Q: What does hybrid DFT (HSE06) give for the vacancy-Si pair (V_{Ga}–Si_{Ga}) in GaN (charge -1, spin 1/2, about C1 symmetry, nucleus: Ga with 4 N at 1.92 to 1.96 Å, 1.92 Å from the atom with the most spin, the higher in isotropic coupling's size of 2 such)?
A: The quadrupole coupling eQVzz/h of ⁶⁹Ga is 12.9 MHz, the field-gradient asymmetry η is 0.16, the net spin on the atom (in its Voronoi cell) is -0.004 electrons, the net s spin on the atom (in its PAW sphere) is -0.006 electrons, the net p spin on the atom (in its PAW sphere) is -0.011 electrons and the net d spin on the atom (in its PAW sphere) is 0.009 electrons.